Simulation summary

[HSE] RuPdNi2Si2 (P4mm): lowest optical phonon at the zone centre (negative if imaginary) = 140.5 cm⁻¹